KNaPb$_{7}$ (P3m1) was studied in r2SCAN meta-GGA (remark: doubtful: the cell and its end members may not have kept one structure), where its energy of mixing from K2Pb7 and Na2Pb7 in the P-3m1 structure equals 1.520 meV/atom.